At the optB88-vdW level, AuSb3 (space group No. 123) (on the lattice of AuBi3) (remark: doubtful) shows an electronic DOS in a window of about ±0.2 eV centered on the Fermi energy of 0.525 states/eV per atom and a mean Fermi velocity ⟨vF⟩ of 9.629 10⁵ m/s.
According to GGA-PBE, Au4MnO4 (space group I-42m) has an electronic DOS in a window of about ±0.2 eV centered on the Fermi energy of 0.408 states/eV per atom, a spin polarization near the Fermi level of 59.76 % and a largest local magnetic moment (spin contribution) of 0.628 μ_B.
At the GGA-PBEsol level, HfZrCrN3 (space group No. 44) (at 2 GPa) (remark: doubtful) shows an electronic DOS in a window of about ±0.2 eV centered on the Fermi energy of 0.419 states/eV per atom.
According to GGA-PBE, ordered Au2Sb0.5As0.5 (space group No. 99) has an electronic DOS in a window of about ±0.2 eV centered on the Fermi energy of 0.428 states/eV per atom.
According to GGA-PBEsol, Sr2MgReO6 (space group No. 225) has an electronic DOS in a window of about ±0.2 eV centered on the Fermi energy of 0.425 states/eV per atom, a spin polarization near the Fermi level of 44.64 % and a largest local magnetic moment (spin contribution) of 0.487 μ_B.
According to GGA-PBE, TiTaRuCu (space group F-43m) (at 2 GPa) has an electronic DOS in a window of about ±0.2 eV centered on the Fermi energy of 0.796 states/eV per atom and a mean Fermi velocity ⟨vF⟩ of 2.677 10⁵ m/s.
According to rev-vdW-DF2, Ba2CaReS6 (space group No. 87) (-1% uniaxial strain along [001]) has an electronic DOS in a window of about ±0.2 eV centered on the Fermi energy of 0.492 states/eV per atom.
According to rev-vdW-DF2, shandite-type Ni3Sn2S2 has an electronic DOS in a window of about ±0.2 eV centered on the Fermi energy of 0.498 states/eV per atom.
At the PW91 level, AgNiBiBr (space group R3m) (at 4.5 GPa) shows an electronic DOS in a window of about ±0.2 eV centered on the Fermi energy of 0.574 states/eV per atom and a mean Fermi velocity ⟨vF⟩ of 3.888 10⁵ m/s.
At the GGA-PBEsol level, Ta2WPtSi4 (space group Pm) (-1.5% uniaxial strain along [010]) shows an electronic DOS in a window of about ±0.2 eV centered on the Fermi energy of 0.576 states/eV per atom.
According to GGA-PBEsol, Ti3NbIrCu5 (space group No. 38) (at 8 GPa) has an electronic DOS in a window of about ±0.2 eV centered on the Fermi energy of 0.542 states/eV per atom.
At the GGA-PBEsol level, CuPt-ordered Ga2AsSb (space group R3m) (+0.8% biaxial strain in the (11-20) plane) shows an electronic DOS in a window of about ±0.2 eV centered on the Fermi energy of 0.028 states/eV per atom, an energy relative to the unstrained structure of 1.108 meV atom⁻¹ and an avg. in-plane stress (+ = tension) of 0.969 GPa.
At the rev-vdW-DF2 level, NbCrN (space group No. 129) (-1.5% biaxial strain in the (001) plane, other dimensions held) shows an electronic DOS in a window of about ±0.2 eV centered on the Fermi energy of 0.371 states/eV per atom, an energy relative to the unstrained structure of 13.14 meV atom⁻¹ and an avg. in-plane stress (+ = tension) of -12.94 GPa.
At the r²SCAN level, hexagonal Ni2Si shows an electronic DOS in a window of about ±0.2 eV centered on the Fermi energy of 0.520 states/eV per atom.
According to GGA-PBEsol, Ni4NbZrSi4 (space group Cmmm) has an electronic DOS in a window of about ±0.2 eV centered on the Fermi energy of 0.601 states/eV per atom.
At the LDA level, HfAl3 (space group Pm-3m) (on the lattice of HfRh3) shows an electronic DOS in a window of about ±0.2 eV centered on the Fermi energy of 0.402 states/eV per atom.